compound	space group	case	theory	result
KEuPdO3	C2/m, No. 12	Hf-for-Eu substitution, 1 in 6	PBE0-1/3	calculated widest gap near the Fermi level 2.544 eV; calculated gap between filled and empty levels 0.682 eV; net spin moment of the cell 31 μB; largest spin moment on one atom 6.100 μB
Al6P3AsSb2	Pm, No. 6	neutral O at an interstitial site, 24-atom cell	ωB97X	calculated widest gap near the Fermi level 5.934 eV; calculated gap between filled and empty levels 5.934 eV